Simulation summary

With GGA-PBE, we obtain for Cu2CdTiTe4 (I-42m) (+1% uniaxial strain along [110]) (remark: doubtful: the gap is so narrow that the bands may be inverted) a hole effective mass (harmonic mean over directions) of 0.475 m_0. With SCAN, we obtain for Fe₂BiAlO₆ (R3) (uniaxial strain ∥ [0001]: +1.5%, transverse dimensions constant) a hole effective mass (harmonic mean over directions) of 1.451 m_0 and a maximum local spin moment of 3.972 Bohr magnetons. With GGA-PBE, we obtain for BaCdBiF (P4/nmm) (remark: doubtful: the gap is so narrow that the bands may be inverted) a hole effective mass (harmonic mean over directions) of 0.210 m_0. With GGA-PBE, we obtain for tin dioxide (SnO₂) (P3₂21) (remark: doubtful) a hole effective mass (harmonic mean over directions) of 3.971 m_0. Calculations on sodium indate (NaInO₂) (R3̄m) with LAK (remark: doubtful) yield a hole effective mass (harmonic mean over directions) of 1.534 m_0. Calculations on Ruddlesden-Popper strontium orthotitanate (I4/mmm) (+2% biaxial strain parallel to (110)) with GGA-PBEsol (remark: doubtful) yield a hole effective mass (harmonic mean over directions) of 1.523 m_0. With GGA-PBE, we obtain for ZrHfGeSiS₈ (I4̄) (remark: doubtful: the gap is so narrow that the bands may be inverted) a hole effective mass (harmonic mean over directions) of 0.595 m_0. Calculations on willemite-II Si3N4 (I-43d) (+3% uniaxial strain along [001], other dimensions held) with GFN1-xTB (tight binding) (remark: doubtful) yield a hole effective mass (harmonic mean over directions) of 2.487 m_0. Calculations on PdBa₂H₆ (Cmce) with GGA-PBEsol (remark: doubtful) yield a hole effective mass (harmonic mean over directions) of 0.506 m_0. Calculations on ZrY₂PbO₆ (I4̄2m) with GGA-PBE yield a hole effective mass (harmonic mean over directions) of 1.578 m_0. Calculations on ordered GeS₀.₂₅Se₀.₇₅ (Pm) (-1% biaxial strain parallel to (001)) with rev-vdW-DF2 (remark: doubtful) yield a hole effective mass (harmonic mean over directions) of 0.569 m_0. Calculations on Cu₈O₃S (P4̄2m) (-1% [110] uniaxial strain) with GGA-PBEsol yield a hole effective mass (harmonic mean over directions) of 0.338 m_0, a strain energy per atom of -0.016 meV atom⁻¹ and a uniaxial stress σ (positive in tension) of 0.039 GPa.